Calculated properties

Compound  Symmetry  lab value  Theory  Formation energy [eV per atom]
La2O6SnSr  R-3, #148  -  r2SCAN  -3.01
In7Sn2  P-31m  -  r2SCAN  0.05
CuHfSi  I4/mmm, #139  -  r2SCAN  -0.64
MoTa6  I4/mmm, #139  -  r2SCAN  -0.06
F3K3Mo2O6  P6_3/mmc, #194  -  r2SCAN  -2.52
Ga12Mg6Nb  R-3, #148  -  r2SCAN  -0.06
InLa2Pd  P4/mmm, #123  -  r2SCAN  -0.69
Al16Ir9La2  Immm, #71  -  r2SCAN  -0.94
ScSiZn11  C2/m, #12  -  r2SCAN  -0.08
C8H6Br2Cl2CuN4  P2_1/c, #14  -  r2SCAN+rVV10  -0.06
Hf2TiZr4  C2/m, #12  -  r2SCAN  0.09
Pd3Au12Zn  P4/mmm  -  r2SCAN  -0.10
CsMgPdF5  Imma  -  r2SCAN  -2.77
Cl2Lu2O7Ta2  C2/m, #12  -  r2SCAN  -3.22
CrGaNb  Amm2, #38  -  r2SCAN  -0.16
K3Pb2NpS6  C2/m  -  r2SCAN+rVV10  -1.30
BiCdSe2Br  C2/m  -  r2SCAN+rVV10  -0.68
Cs3SiS3  C2/m  -  r2SCAN+rVV10  -1.37
Cd2La15Rh5  R3m, #160  -  r2SCAN  -0.53
WSe2  C2/m  WSe2 (P63/mmc): formation enthalpy = -185.5 kJ/mol, or -0.6409 eV/atom (powder, 298.15 K, fluorine combustion calorimetry)  r2SCAN+rVV10  -0.52
AgCaSeTe2Y  Cmcm, #63  -  r2SCAN+rVV10  -1.45
CaCu4Si2  I4/mcm, #140  -  r2SCAN  -0.27
BSe3Y4  Cmmm, #65  -  r2SCAN  -1.70
Ca2Ir2Sn  C2/c  -  r2SCAN  -0.65